rearranged form of bare monoclinic HfO2(001), recoil ejection of Hf from the surface, kick along the outward normal to the Hf atom, which has 5 Hf-O bonds to the surface and lies 0.92 Å below the highest atom, 1.06 nm² cell at 0 K, one trajectory after a recoil of 15.09 eV, the departing fragment being the kicked atoms with any ligands that hung on them, less any that have broken away by r2SCAN molecular dynamics (remark: may be off, as the trajectory didn't conserve energy well) → force opposing the fragment's departure at 14.41 fs 5.34 eV/Å, force opposing the fragment's departure at 26.91 fs 4.86 eV/Å, force opposing the fragment's departure at 43.64 fs 3.36 eV/Å, force opposing the fragment's departure at 61.62 fs 4.11 eV/Å, force opposing the fragment's departure at 79.62 fs 4.69 eV/Å, force opposing the fragment's departure at 104.89 fs 3.99 eV/Å
2H-MoSe2 (P63/mmc) with Re on 4.17% of the Mo sites (6.7×10²⁰ cm⁻³), bulk layered crystal, periodic array of neutral dopants, at the undoped r2SCAN+rVV10 lattice, no spin-orbit coupling by LAK on r2SCAN+rVV10 geometries (remark: not checked against measurements) → electron Fermi energy (E<sub>F</sub> − E<sub>c</sub>) from the unperturbed host band structure at the same carrier concentration 0.130 eV, Fermi-level DOS of the undoped crystal in the rigid-band approximation (RBA) at the same electron density n 8.2e+21 per eV per cm³
AlRu (space group Pm-3m), vacancy-mediated Cr diffusion, substitutional on the Ru site, paired with V_Ru by r²SCAN → QTAIM (Bader) net atomic charge of Cr at the saddle point 0.26 e, magnetic moment of Cr at the transition state 3.22 μB, transition-state relaxation volume 4.6 Å3, minimum Cr-Al distance at the transition state 2.64 Å, minimum Cr-Ru distance at the transition state 2.85 Å
α-Al<sub>2</sub>O<sub>3</sub> (space group R-3c), Hf<sub>Al</sub>–Si<sub>Al</sub>, ground-state configuration in each charge state by DD-r2SCAN (remark: the pair may not be bound; its two charges lie on unlike sites or axes; not checked against measurements) → ε(0/2+) − E<sub>v</sub> 6.73 eV, pressure coefficient of the energy separation from the VBM up to the (+2/0) level 25 meV/GPa, pressure coefficient of E<sub>C</sub> − ε(+2/0) 26 meV/GPa
CH<sub>3</sub> on Al/Co-terminated CoAl(110) in the presence of preadsorbed Al(CH<sub>3</sub>) (6.6 × 10¹⁴ cm⁻²), cell cross-section 0.91 nm^2 by r2SCAN+rVV10//rev-vdW-DF2 (remark: the same calculation in rev-vdW-DF2 missed its lab check on clean surfaces; the layer rearranges into a higher form than its reference, and a lower one may exist; the slab's lower magnetic state isn't used) → surface binding energy of the adsorbate, E<sub>b</sub> (negative if bound) -1.36 eV, coverage-induced change in adsorption energy from the clean surface (positive if weaker) 0.96 eV
reaction IrCp(CO)2* → IrCp(CO)* + CO* on Ir(211) precovered with 7.7 O per nm², cell cross-section 1.82 nm^2 by RPBE//rev-vdW-DF2 (remark: an adsorbed state may be short-lived; the reactant is unbound in this method, so this means little) → forward barrier E<sub>a</sub>,fwd, referenced to the adsorbed reactant 0.19 eV
perovskite SrZrO3 with 1 Zn for Zr and 2 Ta for Zr in 8 formula units, lowest arrangement found, stress-free, space group P-1, pseudocubic axes a ≤ b ≤ c by GGA-PBEsol (remark: not checked against measurements) → a-axis length 4.045 Å, unit cell parameter b 4.055 Å, c-axis length 4.064 Å, cell volume per formula unit 66.65 Å3, average cation–anion–cation bond angle between linked octahedra 157.1 °, max(abs(α − 90°), abs(β − 90°), abs(γ − 90°)) 0.4 °
splitting of surface-bound Ta(CH<sub>3</sub>)<sub>3</sub>Cl<sub>2</sub> into adsorbed Ta(CH<sub>2</sub>)(CH<sub>3</sub>)<sub>2</sub>Cl<sub>2</sub> and one hydrogen adatom on the silicon-terminated (10-12) face of TaSi<sub>2</sub> precovered with 7.9 chlorine atoms per square nanometer, cell cross-section 1.53 nm^2 by rev-vdW-DF2 (remark: this method missed its lab check on clean surfaces' barriers; the surface itself rearranges; the layer rearranges into a lower form than its reference; counts from the reactant's rearranged layer; the top may be too high, as its layer is in a higher form than the reactant's; may include a further rebuilding of the surface) → forward barrier E<sub>a</sub>,fwd, referenced to the adsorbed reactant 2.31 eV
clean anatase TiO<sub>2</sub>(101) surface, F atom (bonded to Ti of the surface; F-surface Ti 1.77 Å) of reacted XeF2 (split into Xe (with no bond to the surface) and 2 × F (on Ti)), coverage 0.86 × 10¹⁴ cm⁻² by r2SCAN ΔSCF on r2SCAN+rVV10 geometries (remark: not checked against measurements; other products may be lower) → chemical shift ΔE<sub>b</sub> of the fluorine 1s binding energy relative to fluorine bonded to xenon in XeF<sub>2</sub> vapour -2.06 eV, initial-state contribution to the fluorine 1s chemical shift from fluorine bonded to xenon in XeF<sub>2</sub> vapour -0.45 eV, final-state term of ΔBE(F 1s) vs. gas-phase XeF<sub>2</sub> (reference F bonded to Xe) -1.61 eV
amorphous phase of Y<sub>2</sub>Si<sub>2</sub>O<sub>7</sub>, one H2O molecule, site of lowest insertion energy in one supercell, nearest atom of the unperturbed glass 2.35 Å from its center, tightest contact H–O 1.63 Å by rev-vdW-DF2 on r2SCAN+rVV10 geometries (remark: not checked against measurements; a learned potential made the glass; for the intact gas, which may also react with the glass) → gas insertion energy E<sub>ins</sub> (w.r.t. the free gas, negative for binding) -0.86 eV
short-circuited TiN(111)/Al<sub>0.67</sub>Sc<sub>0.33</sub>N(0001)/TiN(111) capacitor with a wurtzite film and Ti-terminated electrodes, 8 cation planes thick, ordered alloy with zigzag chains of the rarer cation, rock-salt TiN strained to fit the film, abrupt single-domain model, polarized from bottom to top, with one added N atom in the layer of cation plane 5 from the bottom, one per 55 Å², neutral cell by RPBE on r2SCAN+rVV10 geometries (remark: not checked against measurements; the electrode is strained by up to 5.6%) → nitrogen insertion energy referenced to N<sub>2</sub> at 0 K, uncorrected 3.20 eV
H transfer from adsorbed CH<sub>3</sub>CH<sub>2</sub>CH<sub>2</sub> to the Mo/Si-terminated tetragonal MoSi<sub>2</sub>(110) surface to give CH<sub>3</sub>CHCH<sub>2</sub>* and H* by harmonic transition-state theory on r2SCAN+rVV10//rev-vdW-DF2 (remark: the same calculation in rev-vdW-DF2 missed its lab check on barriers) → log10 k<sub>f</sub>(200 °C) in s⁻¹ 3.3, log10 k<sub>f</sub>(300 °C) in s⁻¹ 5.2, log10 k<sub>f</sub>(400 °C) in s⁻¹ 6.5, log10 k<sub>b</sub> (s⁻¹ per site, unit coverages) at 300 °C 2.7
a-In–Ga–Zn–O with cation ratio In:Ga:Zn = 1:3:2, Ga atom (bonded to 4 O; 3.63 Å from the defect) at an O vacancy (charge 0; the missing O was bonded to 1 In and 2 Zn; nearest metals Zn at 1.8 Å, In at 1.8 Å, Zn at 1.8 Å, In at 3.4 Å and In at 3.4 Å) by r²SCAN (remark: such values missed their lab check; a learned potential made the glass) → ⁷¹Ga quadrupolar coupling constant C_Q 19.5 MHz, asymmetry parameter η of the electric field gradient tensor 0.67
the gas-phase dissociation SbCl2(OiPr) → SbCl2 + OiPr by CCSD(T)//ωB97X-D3(BJ) (remark: not checked against measurements) → 0 K bond dissociation energy 3.34 eV
amorphous indium-gallium oxide (2:1 In:Ga), O atom (bonded to 2 In and 1 Ga at 1.83 to 2.19 Å), pristine, quenched model 3 by LAK on r2SCAN geometries (remark: such values missed their lab check; a learned potential made the glass) → ¹⁷O quadrupole coupling constant (C_Q) 4.92 MHz
polar Pca2_1 Hf<sub>0.5</sub>Zr<sub>0.5</sub>O<sub>2</sub>(001) slab between the (110) faces of two molybdenum electrodes shorted together, 8 cation layers thick, ordered cation sublattice, bcc Mo matched to the film's in-plane cell, single-domain model with abrupt interfaces, polarization taken relative to cubic fluorite, Nb-substituted first electrode plane at the top interface, polarization pointing away from that interface by HSE06 band edges on the r2SCAN+rVV10 line-up (remark: this method missed its lab check) → electron Schottky barrier height with polarization pointing away from the interface 1.47 eV, n-type Schottky barrier with polarisation pointing towards the interface 2.05 eV, Schottky barrier for holes Φ<sub>Bp</sub> (P away from the contact) 4.30 eV, hole Schottky barrier height with polarization pointing toward the interface 3.72 eV